Calculated properties

the reaction SiH2Cl2* → SiHCl2* + H* on Si-terminated Mo3Si(110) precovered with 17.0 O per nm², 1.35 nm² cell by RPBE//rev-vdW-DF2 (remark: the surface itself rearranges; the layer rearranges into a lower form than its reference; it may split as it lands; the layer has a lower arrangement that the search missed; the barrier may be too high, as the path starts above the reactants' lowest state; counts from the reactant's rearranged layer; the top may be too high, as its layer is in a higher form than the reactant's; the search may have missed a lower arrangement of the layer; may include a further rebuilding of the surface; the reactant is unbound in this method, so this means little) => activation barrier from the adsorbed reactant 7.30 eV
bare (010)-oriented β-Ga2O3 surface, surface O atom (bonded to 2 Ga, and to Si of the adsorbate; 0.2 Å above the adsorbate-free surface's top heavy atom) beside reacted SiMe3Cl (split into C3H9Si (on O) and Cl (on Ga)), adsorption density 0.73 nm⁻² by r2SCAN+rVV10 (remark: the surface is metastable, as it has a lower form; other products may be lower) => shortest bond length O-Ga 1.87 Å, longest bond length O-Ga 2.14 Å, bond length O-Si (to the adsorbate) 1.70 Å